Simulation summary

With r2SCAN+DMFT at 600 K with a fixed double counting, we obtain for Fe4Ni5 (P4/mmm) (double counting: fixed, bands: r2scan, kelvin: 600, wavelength: 5000) a paramagnet's gap in DMFT's optics of 0.0 eV, a reflectance at 5000 nm by DMFT of 87 %, an absorption coefficient at 5000 nm by DMFT of 35.0 per μm, a weight of the conductivity under 0.5 eV by DMFT, as a share of the bands' of 56 %, a solar absorptance of a flat surface by DMFT of 28.4 % and a daylight transmittance of a metal's 10 nm film by DMFT of 22 %.

Calculations on Fe4(PO4)3 (Cc) with r2SCAN+U yield a bulk modulus of 122 GPa.

With r²SCAN, we obtain for Mg3Fe8Al (P3m1) a shear modulus of 57 GPa and a Young's modulus of 145 GPa.

With r²SCAN, we obtain for Li2SnN2 (P-3m1) a net moment of 0.00 μB/atom.

With r²SCAN, we obtain for La2MgTiO6 (P21/c) an electronic permittivity of 4.81, a lowest optical vibration at Γ of 86 cm⁻¹, a highest vibration at Γ, with the longitudinal shift of 712 cm⁻¹ and a mean frequency of the polar vibrations of 185 cm⁻¹.

With a fit to the RPA's screening (on r2SCAN's bands), we obtain for In2AlP3 (I-4m2) an inverse range of the screening of 1.20 Å⁻¹.

With r2SCAN, from the Fermi surface, we obtain for Ni3RuSi4 (Pm) a mean plasma frequency of 3.56 eV.

Calculations on a (310)-oriented surface of Co3Sn7 (Im-3m) (nonmagnetic calculation) with r²SCAN yield a work function of 4.32 eV.

With r2SCAN+U, we obtain for MgCo2Tc2O8 (Imm2) a volume of 10.8 Å³/atom.

With r²SCAN, we obtain for a (107)-oriented surface of Ca2Cu6P5 (I4/mmm) a surface energy of 0.63 J/m2.

With r²SCAN, we obtain for tantalum(IV) sulfide (P63/mmc) (remark: the magnetic order is undecided) a largest atomic moment of 0.33 μB, a magnetisation of 0.14 T, a size of the spin polarisation at Fermi level of 55 % and a lead of parallel spins over the best other order of 1 meV per magnetic atom.

Calculations on Sc3PdCu8 (P3m1) with r²SCAN yield a density of 7.35 g/cm³, an energy above competing phases of 22 meV/atom, a cohesive energy of 4.24 eV/atom and a states at Fermi level of 0.62 per eV per atom.

Calculations on Ag2BeSnSe4 (I-4) with r²SCAN yield a shear modulus of 17 GPa and a Young's modulus of 48 GPa.

Calculations on Ti2Mn4Al3 (P-3m1) with r²SCAN yield a volume of 14.2 Å³/atom.

With r²SCAN, we obtain for TaVSi4 (P2) a spin polarisation of the current, negative for the minority spin of 0.00 %, a lowest plasma frequency of any direction of 2.38 eV, a highest plasma frequency of any direction of 3.56 eV, a resistivity times mean free path of 23.0 10⁻¹⁶ Ω m², a resistivity times mean free path, along the best axis of 22.0 10⁻¹⁶ Ω m² and a resistivity times mean free path, along the worst axis of 24.0 10⁻¹⁶ Ω m².

With HSE, we obtain for Hg2CdSe3 (Imm2) a calculated band gap of 0.33 eV.